DFT results

Fe₃Al₂Si₃O₁₂ (Cc, no. 9); r2SCAN+U; elastic stiffness constant C11 307 GPa; elastic stiffness constant C12 114 GPa; elastic stiffness constant C13 117 GPa; elastic stiffness constant C22 311 GPa; elastic stiffness constant C23 114 GPa; elastic stiffness constant C33 307 GPa